Calculated properties

formula  space group  case  theory  remark  result
amorphous ternary oxide containing indium and gallium in a mole ratio of 1 to 5  -  O atom (bonded to 3 Ga at 1.88 to 1.96 Å), defect-free, melt-quenched sample 4  r2SCAN with semicore states  such values missed their lab check; a learned potential made the glass  nuclear quadrupole coupling constant C_Q of ¹⁷O 6.79 MHz
wurtzite AlN  P63mc  vanadium (V, which isn't a vacancy) on Al's site, charge -1, spin 3/2, about C1 symmetry, nucleus: N with 3 Al at 1.83 to 1.85 Å and 1 V at 2.07 Å, 2.07 Å from the atom with the most spin  HSE06  -  isotropic part of the nitrogen-14 hyperfine tensor -1.88 MHz; ¹⁴N dipolar HFCC A_dip (A∥ = A_iso + 2A_dip) -0.53 MHz; ¹⁴N quadrupole coupling constant e²qQ/h 0.29 MHz; ηQ 0.77; integrated spin magnetization in the atom's Voronoi volume 0.061 electrons; s-orbital spin population in the atom's PAW sphere -0.002 electrons
Ti at the coincidence interface of Cu(111) with W(110)  -  one solute atom per 1.11 nm², matched at 10:8 surface cells, rotated by 5.3°, W strained by -0.3% and -2.3%  RPBE  not checked against measurements; an idealized interface, with no sites tried inside the W  minimum segregation energy over all sites, relative to a substitutional site in bulk Cu (negative if bound) -0.58 eV
InSb (indium(III) antimonide)  -  Rh-on-In substitution  r2SCAN+rVV10 with HSE06 band edges  this method missed its lab check  sole stable charge state 0.00 e
hydroxylated α-Al2O3(0001) surface with 15.3 bridging OH groups per nm²  -  O atom (in a molecule with no bond to the surface; bonded to C and Si; one of 4 alike) of intact adsorbed Si(OEt)4, coverage 0.73 × 10¹⁴ cm⁻²  r2SCAN+rVV10  -  O-C bond distance 1.43 angstrom; O-Si bond distance 1.63 angstrom; perpendicular height above the outermost heavy atom of the adsorbate-free substrate 3.3 angstrom
zircon-type hafnium orthosilicate  -  B-on-Si substitution neighboring a N-on-O substitution, charge +3, spin 1/2, about C1 symmetry, nucleus: Si with 4 O at 1.62 to 1.64 Å, 3.06 Å from the atom with the most spin  r2SCAN on HSE06 geometries  the isotropic part lacks core polarization  isotropic hyperfine constant a(²⁹Si) -0.06 MHz; anisotropic ²⁹Si hyperfine constant b (A∥ = a + 2b) -0.47 MHz
clean GaAs(110)  -  etch step *GaF + HF(g) → *GaF-F + H (on 1 As) (HF splitting its H-F bond; once the site has reacted with 1 HF), 1.35 nm² slab model  HSE06-D3(BJ)//r2SCAN+rVV10  not checked against measurements; other bonds change too; the product isn't quite the equation's  reaction energy ΔEr (product relative to isolated reactants) -0.54 eV
bixbyite indium(III) oxide  Ia-3  N-on-O substitution neighboring a N-on-O substitution, C2-symmetric defect with net charge +1  RPBE at r2SCAN's lattice  -  bond length r(N–N) in the defect center 1.413 angstrom
amorphous oxide with a metal composition of In:Ga:Zn = 1:4:1  -  O atom (neighbours Ga at 1.90 Å (which has 4 O), Ga at 1.92 Å (4 O), In at 2.08 Å (4 O); 2.44 Å from the defect) at an O vacancy (charge 0; the missing O was bonded to 3 Ga; nearest metals Ga at 1.4 Å, Ga at 1.7 Å, Ga at 2.0 Å, Ga at 3.3 Å and Ga at 3.7 Å)  r²SCAN  not checked against measurements; a learned potential made the glass; includes a lasting rearrangement of the glass; with the core hole its sign may differ  initial-state O 1s core-level shift (CLS) from the mean O binding energy in the defect-free film 0.69 eV; initial-state ΔBE(O 1s) vs. the same atom without the defect 0.99 eV
a single Au adatom on Al(110)  -  -  transition-state theory on PBEsol with r2SCAN+rVV10's prefactor  the same calculation in r2SCAN+rVV10 missed its lab check on barriers  hop frequency per pathway in the easiest direction at 25 °C 65 s⁻¹; hop frequency per pathway in the easiest direction at 100 °C 8500 s⁻¹; hop frequency per pathway in the easiest direction at 250 °C 2.2e+06 s⁻¹; hop frequency per pathway in the easiest direction at 400 °C 4.8e+07 s⁻¹
wurtzite AlN with 2.08% Li and 4.17% Hf on the cation sublattice  -  fully relaxed, one Al45Hf2LiN48 SQS, uniform switching through the layered hexagonal (P6_3/mmc) structure  r2SCAN+rVV10  -  volume per cation site (TS) 19.99 Å^3; saddle-point c/a ratio 1.302; calculated electronic band gap (at the transition state) 3.58 eV
gas-phase reaction InCl2I + HI → InClI2 + HCl  -  -  r2SCAN-D4//ωB97X-D3(BJ)  the same calculation in ωB97M-V missed its lab check on activation energies; the saddle lies below the separated products  enthalpy barrier at 298 K with respect to the free reactants on the singlet potential energy surface -31.9 kJ/mol